First-principles data

PET-OMAD-S (machine-learned potential) predicts that Li2AgPSe4 [I-42m] has an elastic modulus C44 of 10.31 GPa, an ω_max(Γ) of the simulation cell of 422.2 cm⁻¹, a formation energy referenced to the I-42m phases of Li3PSe4 and Ag3PSe4 of -3.900 meV atom⁻¹, a Voigt-Reuss-Hill Poisson ratio ν_VRH of 0.360, an isotropic aggregate V_P of 3.401 km s⁻¹ and a transverse acoustic velocity v_T in polycrystalline form of 1.590 km s⁻¹.

PET-OMAD-S (machine-learned potential) gives TaTiN [P3m1] an elastic modulus C44 of 91.03 GPa and a Voigt-Reuss-Hill Poisson ratio ν_VRH of 0.301.

rVV10 gives Mg2SeI2 [P-3m1] an elastic modulus C44 of 7.96 GPa and a Voigt-Reuss-Hill Poisson ratio ν_VRH of 0.272.

PET-MAD-S 1.6 (machine-learned potential) gives In3Al2AsSb4 [I-4m2] an elastic modulus C44 of 32.52 GPa, a Voigt-Reuss-Hill Poisson ratio ν_VRH of 0.283, an estimated Vickers hardness (empirical correlation) of 3.753 GPa, an isotropic aggregate V_P of 4.004 km s⁻¹, a transverse acoustic velocity v_T in polycrystalline form of 2.203 km s⁻¹ and a θ_D from elastic constants of 232.4 K.

PBEsol gives CuK2Rb3As2 [R-3m] an elastic modulus C44 of 4.71 GPa, an ω_max(Γ) of the simulation cell of 263.6 cm⁻¹, a Voigt-Reuss-Hill Poisson ratio ν_VRH of 0.294, an isotropic aggregate V_P of 2.898 km s⁻¹, a transverse acoustic velocity v_T in polycrystalline form of 1.565 km s⁻¹ and a θ_D from elastic constants of 164.0 K.

PBEsol predicts that AlCuNi [I4mm] has an elastic modulus C44 of 116.9 GPa.

PBEsol gives NiMgO3 [R-3] an elastic modulus C44 of 93.37 GPa, a Voigt-Reuss-Hill Poisson ratio ν_VRH of 0.286, an isotropic aggregate V_P of 8.014 km s⁻¹, a transverse acoustic velocity v_T in polycrystalline form of 4.387 km s⁻¹ and a θ_D from elastic constants of 692.4 K.

PET-MAD-S 1.6 (machine-learned potential) gives Ga5YLa4 [P4/mmm] (remark: doubtful: it relaxed to a cell whose proportions differ from the given one's by over 8%) an elastic modulus C44 of 33.17 GPa, a Voigt-Reuss-Hill Poisson ratio ν_VRH of 0.337, an isotropic aggregate V_P of 3.206 km s⁻¹, a transverse acoustic velocity v_T in polycrystalline form of 1.590 km s⁻¹ and a θ_D from elastic constants of 179.8 K.

PET-OMAD-S (machine-learned potential) gives Pt6Y2Si [R-3m] an elastic modulus C44 of 52.15 GPa, a Voigt-Reuss-Hill Poisson ratio ν_VRH of 0.344, an isotropic aggregate V_P of 4.219 km s⁻¹, a transverse acoustic velocity v_T in polycrystalline form of 2.056 km s⁻¹ and a θ_D from elastic constants of 266.2 K.

PBEsol gives Ga5IrSc3 [P-62m] an elastic modulus C44 of 86.62 GPa, a Voigt-Reuss-Hill Poisson ratio ν_VRH of 0.242, an isotropic aggregate V_P of 5.276 km s⁻¹, a transverse acoustic velocity v_T in polycrystalline form of 3.076 km s⁻¹ and a θ_D from elastic constants of 394.9 K.

MACE-MPA-0+D3(BJ) (machine-learned potential) predicts that BiCa2SbO6 [R-3] has an elastic modulus C44 of 55.62 GPa and a Voigt-Reuss-Hill Poisson ratio ν_VRH of 0.303.

EAM (force field) gives AuWTa [P4/nmm] (remark: doubtful: it relaxed to a cell whose proportions differ from the given one's by over 8%) an elastic modulus C44 of 82.34 GPa, a Voigt-Reuss-Hill Poisson ratio ν_VRH of 0.345, an isotropic aggregate V_P of 3.883 km s⁻¹, a transverse acoustic velocity v_T in polycrystalline form of 1.889 km s⁻¹ and a θ_D from elastic constants of 244.2 K.

PET-MAD-S 1.6 (machine-learned potential) gives SrMg2InSn [I4mm] an elastic modulus C44 of 29.15 GPa, a Voigt-Reuss-Hill Poisson ratio ν_VRH of 0.217, an isotropic aggregate V_P of 4.082 km s⁻¹, a transverse acoustic velocity v_T in polycrystalline form of 2.454 km s⁻¹ and a θ_D from elastic constants of 266.2 K.

SevenNet-0 (machine-learned potential) predicts that KPbP [P63mc] has an elastic modulus C44 of 8.96 GPa and a Voigt-Reuss-Hill Poisson ratio ν_VRH of 0.268.

MACE-MPA-0 (machine-learned potential) gives MgAg2SnSe4 [I-42m] an elastic modulus C44 of 16.31 GPa and a Voigt-Reuss-Hill Poisson ratio ν_VRH of 0.373.

PET-MAD-S 1.6 (machine-learned potential) predicts that Al5Rh2Hf [I4/mmm] has an elastic modulus C44 of 74.75 GPa, a Voigt-Reuss-Hill Poisson ratio ν_VRH of 0.240, an isotropic aggregate V_P of 5.781 km s⁻¹, a transverse acoustic velocity v_T in polycrystalline form of 3.382 km s⁻¹ and a θ_D from elastic constants of 449.9 K.

SevenNet-l3i5 (machine-learned potential) predicts that Al3CuRu2 [P4/nmm] has an elastic modulus C44 of 55.17 GPa, a Voigt-Reuss-Hill Poisson ratio ν_VRH of 0.365, an isotropic aggregate V_P of 5.822 km s⁻¹, a transverse acoustic velocity v_T in polycrystalline form of 2.681 km s⁻¹ and a θ_D from elastic constants of 377.8 K.

r2SCAN predicts that ZnHgMg2Se4 [I-42m] has an elastic modulus C44 of 26.58 GPa, a Voigt-Reuss-Hill Poisson ratio ν_VRH of 0.341, an isotropic aggregate V_P of 3.952 km s⁻¹, a transverse acoustic velocity v_T in polycrystalline form of 1.940 km s⁻¹ and a θ_D from elastic constants of 218.7 K.

EAM (force field) gives CoAg4Cu3 [P3m1] an elastic modulus C44 of 30.92 GPa and a Voigt-Reuss-Hill Poisson ratio ν_VRH of 0.364.

SevenNet-l3i5 (machine-learned potential) gives Mg2GeO4 [R-3] an elastic modulus C44 of 28.13 GPa, an ω_max(Γ) of the simulation cell of 773.6 cm⁻¹, a Voigt-Reuss-Hill Poisson ratio ν_VRH of 0.360, an isotropic aggregate V_P of 6.584 km s⁻¹, a transverse acoustic velocity v_T in polycrystalline form of 3.081 km s⁻¹ and a θ_D from elastic constants of 430.5 K. As measured, Mg2GeO4 (olivine structure, Pnma) has a longitudinal speed of sound of 7.4 km/s (polycrystal, bulk density 3.97 g/cm3) and a transverse speed of sound of 4.22 km/s (polycrystal, bulk density 3.97 g/cm3).

SevenNet-l3i5 (machine-learned potential) predicts that Al5Cu5Co2 [P3m1] has an elastic modulus C44 of 50.17 GPa and a Voigt-Reuss-Hill Poisson ratio ν_VRH of 0.354.

PBEsol gives LuLaO2Te [I4mm] an elastic modulus C44 of 12.30 GPa and a Voigt-Reuss-Hill Poisson ratio ν_VRH of 0.331.

PET-OMAD-S (machine-learned potential) predicts that AlBPSb [P3m1] has an elastic modulus C44 of 35.18 GPa, a Voigt-Reuss-Hill Poisson ratio ν_VRH of 0.261, an isotropic aggregate V_P of 6.099 km s⁻¹, a transverse acoustic velocity v_T in polycrystalline form of 3.467 km s⁻¹ and a θ_D from elastic constants of 428.6 K.

SevenNet-0 (machine-learned potential) gives CuTi6Te2 [P-62m] an elastic modulus C44 of 42.08 GPa, a Voigt-Reuss-Hill Poisson ratio ν_VRH of 0.368, an isotropic aggregate V_P of 5.082 km s⁻¹, a transverse acoustic velocity v_T in polycrystalline form of 2.321 km s⁻¹ and a θ_D from elastic constants of 297.9 K.

PET-OMat-S (machine-learned potential) gives CuSrAs [P-6m2] an elastic modulus C44 of 27.41 GPa, a Voigt-Reuss-Hill Poisson ratio ν_VRH of 0.225, an isotropic aggregate V_P of 4.355 km s⁻¹, a transverse acoustic velocity v_T in polycrystalline form of 2.593 km s⁻¹ and a θ_D from elastic constants of 301.1 K.

MACE-MPA-0 (machine-learned potential) gives Zn2Ni3Zr [P-3m1] an elastic modulus C44 of 21.12 GPa, a Voigt-Reuss-Hill Poisson ratio ν_VRH of 0.422, an isotropic aggregate V_P of 4.514 km s⁻¹, a transverse acoustic velocity v_T in polycrystalline form of 1.661 km s⁻¹ and a θ_D from elastic constants of 235.1 K.

PBEsol gives half-Heusler NiTiGe an elastic modulus C44 of 100.5 GPa, a Voigt-Reuss-Hill Poisson ratio ν_VRH of 0.262, an isotropic aggregate V_P of 6.443 km s⁻¹, a transverse acoustic velocity v_T in polycrystalline form of 3.660 km s⁻¹ and a θ_D from elastic constants of 495.9 K.

r2SCAN predicts that Cu2MgI4 [I-42m] has an elastic modulus C44 of 13.89 GPa, a Voigt-Reuss-Hill Poisson ratio ν_VRH of 0.281, an isotropic aggregate V_P of 2.690 km s⁻¹, a transverse acoustic velocity v_T in polycrystalline form of 1.485 km s⁻¹ and a θ_D from elastic constants of 154.2 K.

PET-OMAD-S (machine-learned potential) predicts that AgAuCa6 [I4/mmm] has an elastic modulus C44 of 16.39 GPa, a Voigt-Reuss-Hill Poisson ratio ν_VRH of 0.271, an isotropic aggregate V_P of 3.530 km s⁻¹, a transverse acoustic velocity v_T in polycrystalline form of 1.979 km s⁻¹ and a θ_D from elastic constants of 207.2 K.

MACE-MPA-0 (machine-learned potential) predicts that Zn2IrMg [I4/mmm] has an elastic modulus C44 of 74.63 GPa, a Voigt-Reuss-Hill Poisson ratio ν_VRH of 0.313, an isotropic aggregate V_P of 4.356 km s⁻¹, a transverse acoustic velocity v_T in polycrystalline form of 2.272 km s⁻¹ and a θ_D from elastic constants of 307.8 K.

SevenNet-0 (machine-learned potential) gives Zn4Sc2MgCa [R-3m] an elastic modulus C44 of 19.50 GPa, a Voigt-Reuss-Hill Poisson ratio ν_VRH of 0.351, an isotropic aggregate V_P of 4.462 km s⁻¹, a transverse acoustic velocity v_T in polycrystalline form of 2.138 km s⁻¹ and a θ_D from elastic constants of 264.0 K.

PET-OMat-S (machine-learned potential) predicts that BiMgCa [I4/mmm] has an elastic modulus C44 of 16.98 GPa, a Voigt-Reuss-Hill Poisson ratio ν_VRH of 0.248, an isotropic aggregate V_P of 3.515 km s⁻¹, a transverse acoustic velocity v_T in polycrystalline form of 2.034 km s⁻¹ and a θ_D from elastic constants of 219.4 K.